the Y-Rh-Zn compound Y4Rh3Zn (P4/mmm) was studied in r2SCAN, where its Re εr at 633 nm wavelength equals -2.6 and its imaginary dielectric function ε2(633 nm) equals 8.5. Within r2SCAN, the Sc-Pd-Cu-Ga compound ScPd4CuGa2 (P4/mmm) is found to have a Re εr at 633 nm wavelength of 3.5 and an imaginary dielectric function ε2(633 nm) of 16. SrPtAuAl5 (Imm2) was studied in r2SCAN, where its Re εr at 633 nm wavelength equals 3.5 and its imaginary dielectric function ε2(633 nm) equals 21. Within r2SCAN, Y3RhCu2 (P4/mmm) is found to have a Re εr at 633 nm wavelength of -3.2 and an imaginary dielectric function ε2(633 nm) of 8.6. Within r2SCAN, the Ca-Cr-In compound CaCrIn5 (P4/mmm) is found to have a Re εr at 633 nm wavelength of -12 and an imaginary dielectric function ε2(633 nm) of 25. the Na-Pd-Au compound Na6PdAu2 (R-3m) was studied in r2SCAN, where its Re εr at 633 nm wavelength equals -7.8 and its imaginary dielectric function ε2(633 nm) equals 7.8. Within r2SCAN, YRuRhB2 (yttrium ruthenium rhodium boride) (I-4m2) is found to have a Re εr at 633 nm wavelength of 4.3 and an imaginary dielectric function ε2(633 nm) of 13. SrAg3Mn4O12 (strontium silver manganese oxide) (Im-3) was studied in r2SCAN+U, where its Re εr at 633 nm wavelength equals 4.9 and its imaginary dielectric function ε2(633 nm) equals 4.6. Within r2SCAN, the Y-Sc-Ru-Pt compound YScRuPt (P4mm) is found to have a Re εr at 633 nm wavelength of -6.3 and an imaginary dielectric function ε2(633 nm) of 15. CaPt5Sb (calcium platinum antimonide) (R-3) was studied in r2SCAN, where its Re εr at 633 nm wavelength equals -1.7 and its imaginary dielectric function ε2(633 nm) equals 26. Within r2SCAN+rVV10, AuIn2Te4 (gold indium telluride) (P3m1) is found to have a Re εr at 633 nm wavelength of 9.1 and an imaginary dielectric function ε2(633 nm) of 8.4. the La-Pt-Ga compound La3Pt2Ga3 (Cmcm) was studied in r2SCAN, where its Re εr at 633 nm wavelength equals -7.4 and its imaginary dielectric function ε2(633 nm) equals 13. Within r2SCAN, the Sr-Ca-Ir-Pt compound Sr2Ca6IrPt (Fm-3m) is found to have a Re εr at 633 nm wavelength of -4.2 and an imaginary dielectric function ε2(633 nm) of 10. the Zr-Ni-Rh compound Zr3NiRh2 (Cmmm) was studied in r2SCAN, where its Re εr at 633 nm wavelength equals -3.2 and its imaginary dielectric function ε2(633 nm) equals 11. Ca5Pt2Ge (calcium platinum germanide) (I4/mcm) was studied in r2SCAN, where its Re εr at 633 nm wavelength equals -1.6 and its imaginary dielectric function ε2(633 nm) equals 16. Within r2SCAN, the Nb-Rh-Pd compound NbRhPd2 (I4/mmm) is found to have a Re εr at 633 nm wavelength of 19 and an imaginary dielectric function ε2(633 nm) of 47. Within r2SCAN, the Hf-Cu-In compound Hf2CuIn (I4/mmm) is found to have a Re εr at 633 nm wavelength of 1.6 and an imaginary dielectric function ε2(633 nm) of 19. HfPd5Cu2 (I4/mmm) was studied in r2SCAN, where its Re εr at 633 nm wavelength equals 1.1 and its imaginary dielectric function ε2(633 nm) equals 29. Within r2SCAN, La2Zn4Al3Si (lanthanum zinc aluminum silicide) (P-4m2) is found to have a Re εr at 633 nm wavelength of -1.2 and an imaginary dielectric function ε2(633 nm) of 28. K2Zn2BiAs (P-6m2) was studied in r2SCAN+rVV10, where its Re εr at 633 nm wavelength equals 11 and its imaginary dielectric function ε2(633 nm) equals 3.3. the Sr-Pd-Ga compound SrPdGa4 (Pmma) was studied in r2SCAN, where its Re εr at 633 nm wavelength equals -6.7 and its imaginary dielectric function ε2(633 nm) equals 28. Within r2SCAN, the Hf-Cu-Au compound HfCuAu2 (Pmmn) is found to have a Re εr at 633 nm wavelength of -0.29 and an imaginary dielectric function ε2(633 nm) of 15. Within r2SCAN, the V-Co-Rh-Zn compound VCoRhZn (F-43m) is found to have a Re εr at 633 nm wavelength of 16 and an imaginary dielectric function ε2(633 nm) of 45. Within r2SCAN, AcC2 (actinium carbide) (I4/mmm) is found to have a Re εr at 633 nm wavelength of -5.2 and an imaginary dielectric function ε2(633 nm) of 0.92. Within r2SCAN, the Ba-Mg-Ga-Al compound BaMgGaAl2 (Imm2) is found to have a Re εr at 633 nm wavelength of 2.3 and an imaginary dielectric function ε2(633 nm) of 23. Within r2SCAN, Sc4AsS4 (I4/m) is found to have a Re εr at 633 nm wavelength of 6.6 and an imaginary dielectric function ε2(633 nm) of 5.2. the La-Ga-Al compound LaGa4Al2 (Immm) was studied in r2SCAN, where its Re εr at 633 nm wavelength equals 0.70 and its imaginary dielectric function ε2(633 nm) equals 35. Sr3Ni6Si2P4 (Immm) was studied in r2SCAN, where its Re εr at 633 nm wavelength equals -4.1 and its imaginary dielectric function ε2(633 nm) equals 9.5. BaLa2NbN4 (barium lanthanum niobium nitride) (Cmcm) was studied in r2SCAN, where its Re εr at 633 nm wavelength equals 4.3 and its imaginary dielectric function ε2(633 nm) equals 0.80. the Sc-Pt-Al compound ScPt4Al3 (R-3m) was studied in r2SCAN, where its Re εr at 633 nm wavelength equals -9.9 and its imaginary dielectric function ε2(633 nm) equals 15. SnTe2 (tin telluride) (Pbca) was studied in r2SCAN+rVV10, where its Re εr at 633 nm wavelength equals 11 and its imaginary dielectric function ε2(633 nm) equals 13. the Pt-Au compound Pt2Au (P-3m1) was studied in r2SCAN, where its Re εr at 633 nm wavelength equals -17 and its imaginary dielectric function ε2(633 nm) equals 19.